DFT results

formula	system	theory	remark	principal ⁹³Nb hyperfine value (smallest in size) [MHz]	principal ⁹³Nb hyperfine value (middle in size) [MHz]	principal ⁹³Nb hyperfine value (largest in size) [MHz]	core-polarization part of the isotropic ⁹³Nb hyperfine coupling [MHz]
monoclinic hafnium oxide	interstitial F next to a Nb substitutional on Hf, charge -1, spin 1/2, about C1 symmetry, nucleus: Nb with 7 O at 2.02 to 2.35 Å and 1 F at 2.50 Å, part of the defect and with the most spin	HSE06	transition-metal guests' couplings missed their lab check; much of the isotropic part may be the PAW potential's error; the PAW potential put a test molecule's isotropic part far off; the orbital term is left out, and may be large	-115	-289	-484	-50.4